Calculated properties

- zirconium phosphide (Zr₇P₄) (P1̄), S replacing P (site 4 of 4), 1 out of 16: MACE-MPA-0 (machine-learned potential) substitution energy 0.25 eV
- titanium silicide (Ti₃Si) (Cmcm), As replacing Si, 1 out of 8: PBEsol substitution energy -0.29 eV
- Mg₂SnSiN₄ (I4̄2m), Al replacing Si, 1 out of 5: HSE06 (remark: doubtful: it includes the strain energy of another functional's geometry) substitution energy 2.50 eV
- Hf₆CN₅ (R3̄), As replacing N (site 1 of 3), 1 out of 20: MACE-MPA-0 (machine-learned potential) substitution energy 4.70 eV
- YbPdCu4 (F-43m), Y substituting for Yb, 1 in 4: PBEsol substitution energy -0.45 eV
- ilmenite-type zinc tin trioxide (R3̄), Nb replacing Zn, 1 out of 8: HSE06 substitution energy 0.28 eV
- Ti5Si4 (P41212), Zr substituting for Ti (14-fold site), 1 in 20: r²SCAN substitution energy 0.54 eV
- IrNiGe₂Si₂ (R3̄m), As replacing Ge, 1 out of 8: LDA (remark: doubtful: it includes the strain energy of another functional's geometry) substitution energy 0.15 eV